formula & space group & functional & result \\
\hline
PtGdCdGe2 & I-4m2, No. 119 & DFT (PBEsol) & elastic stiffness constant C13 87.50 GPa; elastic stiffness constant C33 171.1 GPa; elastic stiffness constant C44 48.58 GPa; maximum spin magnetic moment on a single atom 6.976 Bohr magnetons; Poisson's ratio (Voigt–Reuss–Hill average) 0.327; longitudinal sound velocity v_l (polycrystalline) 3.930 km s⁻¹ \\
GaIn & P-6m2, No. 187 & DFT (PBEsol) & elastic stiffness constant C13 48.02 GPa; elastic stiffness constant C33 61.98 GPa; elastic stiffness constant C44 4.57 GPa; Poisson's ratio (Voigt–Reuss–Hill average) 0.474; longitudinal sound velocity v_l (polycrystalline) 2.733 km s⁻¹; polycrystalline shear wave velocity 0.604 km s⁻¹ \\
PtLaAsO6 & P312, No. 149 & DFT-LDA & elastic stiffness constant C13 119.1 GPa; elastic stiffness constant C33 202.4 GPa; elastic stiffness constant C44 66.56 GPa; Poisson's ratio (Voigt–Reuss–Hill average) 0.347; longitudinal sound velocity v_l (polycrystalline) 5.798 km s⁻¹; polycrystalline shear wave velocity 2.803 km s⁻¹ \\
AuNiTaTi & P4mm, No. 99 & DFT (PBEsol) & elastic stiffness constant C13 152.4 GPa; elastic stiffness constant C33 268.3 GPa; elastic stiffness constant C44 109.4 GPa; Drude ħω_p (rms average over x, y and z) 4.308 eV; in-plane Drude plasma frequency 4.678 eV; ħω_p,c 3.452 eV \\